Simulation summary

alpha′-Ag3In (space group Pm-3m, No. 221), silver-site niobium, 1 in every 24 substituted; DFT-r2SCAN; length of lattice vector a 4.189 Å; average distance from the dopant site to its 12 nearest neighbors 2.969 Å; change in cell volume per atom 0.256 %
CaMg3Zn (010) (space group P21/m, No. 11), t_film = 8.5 Å; DFT-r2SCAN; average nearest-neighbour interatomic distance 2.819 Å; separation of the film's two opposite outermost atomic planes 6.332 Å; minimum nearest-neighbour distance 2.724 Å
NbRh (space group P2/m, No. 10), niobium-site titanium (site 1 of 2), 1 in every 12 substituted; r2SCAN+SOC (remark: doubtful: the cells may differ in a second way, such as a distortion that only some of them made, so their differences needn't come from the stated change); density of states N(E) averaged over approximately E_F ± 0.4 eV 0.784 states/eV per atom
HfTa2Nb2C5 (space group R-3m), neutral Hf vacancy, 40-atom cell, from the pure elements; DFT-HSE06 (remark: doubtful: it includes the strain energy of another functional's geometry); ΔE_f 7.18 eV
In2Te (space group P-3m1, No. 164), tellurium-site iodine, 1 in every 9 substituted; DFT-PBEsol (remark: doubtful); density of states N(E) averaged over approximately E_F ± 0.4 eV 0.315 states/eV per atom
Cr3Si-type Mo3Sn, molybdenum-site gold, 1 in every 24 substituted; DFT-HSE06; density of states N(E) averaged over approximately E_F ± 0.4 eV 0.464 states/eV per atom
In7GaSe7S (space group Pm, No. 6), neutral selenium vacancy defect (site 2 of 7), supercell of 32 atoms; r2SCAN+D3(BJ); avg. 1NN radial relaxation around the defect (+ outward, − inward) -0.238 Å; maximum displacement of a host atom from its unrelaxed position 0.506 Å
Ir8Te3S9 (space group P1, No. 1); DFT-PBEsol; theoretical density 10.64 g/cm³; average nearest-neighbour interatomic distance 2.371 Å; length of lattice vector a 6.214 Å; b lattice parameter 6.346 Å; c-axis lattice parameter 8.747 Å; average nearest-neighbor distance around S (CN = 4) 2.426 Å
InSbSe3, neutral antimony-on-indium antisite in a sheet, 35-atom cell, chemical potentials of the pure elements; DFT-r2SCAN; ΔE_f 0.93 eV
Co2NiCu3 (11-20) (space group P3m1, No. 156), t_film = 7.4 Å; DFT-PBEsol; average nearest-neighbour interatomic distance 2.376 Å; separation of the film's two opposite outermost atomic planes 6.158 Å; minimum nearest-neighbour distance 2.283 Å
RbBr4 (space group P1); B1WC; calculated largest energy gap near the Fermi level 3.064 eV; calculated HOMO-LUMO gap 3.064 eV
BaLa2SnO6 (space group P21/c), (001) surface, 4.4 Å film; DFT-r2SCAN; conduction band minimum below the vacuum level 1.15 eV
CdHg2Se3 (space group Cc, No. 9); optPBE-vdW; formation enthalpy -0.28 eV/atom
BaIr2In5 (space group Immm); optPBE-vdW; density of states N(E) averaged over approximately E_F ± 0.2 eV 0.510 states/eV per atom
LaRuFeSi2 (space group I-4m2), Zr substituting for La, 1 in 5; vdW-DF3-opt2; density of states N(E) averaged over approximately E_F ± 0.4 eV 0.687 states/eV per atom
Pt4Ni3Al2 (space group C2/m, No. 12), platinum-site cobalt (next to 4 Al, 4 Ni and 4 Pt), 1 in every 16 substituted; mBEEF (remark: doubtful: the cells may be in different spin or electronic states, so their differences needn't come from the stated change); density of states N(E) averaged over approximately E_F ± 0.4 eV 0.614 states/eV per atom
Ir8Rh (space group I4/mmm), (100) surface, 16.2 Å film; r2SCAN+SOC (remark: doubtful: it includes the strain energy of another functional's geometry); surface energy σ 3.16 J/m^2
Ca2TiVO6 (space group C2/m, No. 12); DFT-HSE06; density of states N(E) averaged over approximately E_F ± 0.4 eV 0.000 states/eV per atom; largest atomic spin magnetic moment 0.828 Bohr magnetons
TiSbP3 (space group Pm, No. 6); vdW-DF-cx; density of states N(E) averaged over approximately E_F ± 0.4 eV 0.486 states/eV per atom
Mn2Ni4Au2N (space group I4/mmm, No. 139); DFT-HSE06 (remark: not the ground state; doubtful: it includes the strain energy of another functional's geometry); formation enthalpy -0.17 eV/atom
Cs2HfCl4Br2 (100) (space group C2/m, No. 12), t_film = 6.4 Å; r2SCAN+SOC; conduction band minimum below the vacuum level 2.13 eV
Cs2GeBr6 (space group Fm-3m, No. 225); DFT (LDA) (remark: doubtful: it includes the strain energy of another functional's geometry); formation enthalpy -1.43 eV/atom
CaY2SnN (space group P4/mmm, No. 123); HISS; density of states N(E) averaged over approximately E_F ± 0.4 eV 0.337 states/eV per atom
MoW3Cr2Pd2N2 (space group Fmmm, No. 69); OFR2 (remark: doubtful: it includes the strain energy of another functional's geometry); ΔE_mix vs. P4/mmm Mo2CrPdN and P4/mmm W2CrPdN -2.100 meV/atom
Ir2ZnAl (space group P4/mmm, No. 123), neutral aluminum-on-zinc antisite, 32-atom cell, chemical potentials of the pure elements; r2SCAN+D3(BJ)-ATM (remark: doubtful: it includes the strain energy of another functional's geometry); ΔE_f -1.84 eV
tetragonal barium molybdate, molybdenum-site gadolinium, 1 in every 4 substituted; HISS; calculated HOMO-LUMO gap 2.627 eV; total magnetization of the cell 4 Bohr magnetons; largest atomic spin magnetic moment 6.765 Bohr magnetons
TaVFe4 (space group F-43m, No. 216), neutral tantalum vacancy defect, supercell of 24 atoms; DFT-r2SCAN (remark: doubtful); avg. 1NN radial relaxation around the defect (+ outward, − inward) -0.045 Å; maximum displacement of a host atom from its unrelaxed position 0.172 Å
Mg2Nb2O7 (110) (space group C2/m, No. 12), t_film = 10.4 Å; DFT-HSE06; calculated energy band gap 4.81 eV
CaMgTe2O8 (space group P-3m1, No. 164); DFT-PBEsol; average electron effective mass 0.39 m_e
Ti2Pt2In, (100) film, slab thickness of about 7 Å, indexed in the ordered cell, Pt atoms nearest the surface replaced with Cu; DFT-HSE06; density of states N(E) averaged over approximately E_F ± 0.2 eV 0.528 states/eV per atom; spin polarization near E_F 9.24 %; largest atomic spin magnetic moment 0.918 Bohr magnetons
Mg2CdS2Se (space group Cmc21), Sb substituting for Mg, 1 in 12; r2SCANh; calculated largest energy gap near the Fermi level 1.397 eV; calculated HOMO-LUMO gap 1.397 eV; total magnetization of the cell 1 Bohr magnetons; largest atomic spin magnetic moment 0.498 Bohr magnetons
InGa2Al2P5 (space group Cm, No. 8), neutral phosphorus vacancy defect (next to 1 Al, 2 Ga and 1 In), 30-atom cell, chemical potentials of the pure elements; MACE-MPA-0 (machine-learned potential); ΔE_f 2.55 eV